Computed values

compound, system, theory, remark, smallest bond length between O of the adsorbate and Ru of the surface [Å], smallest bond length between C of the adsorbate and Ru of the surface [Å], longest Ru-C bond length in the adsorbate [Å], longest C-O bond length in the adsorbate [Å], longest Ru-O bond length in the adsorbate [Å], max. C-C bond length (adsorbate) [Å]
Ru(hfac)2(CO)2 adsorbed on Ru(0001) precovered with 5.0 H per nm², "1.59 nm² cell, hfac: hexafluoroacetylacetonate", rev-vdW-DF2, the search may have missed a lower arrangement of the layer, 2.04, 2.18, 1.87, 1.42, 2.18, 1.55